DFT results

solid Tb(C5H4SiMe3)3 (C5H4SiMe3 has SMILES C[Si](C)(C)c1cc[cH-]c1) (molecular crystal of Pbca symmetry, primitive cell containing 8 formula units) was studied in rev-vdW-DF2, where its mean Tb-C bond length equals 2.698 Å, its smallest intermolecular C–H separation equals 2.69 Å, its shortest nonbonded H...H distance between molecules equals 2.18 Å and its shortest nonbonded C...C distance between molecules equals 3.46 Å.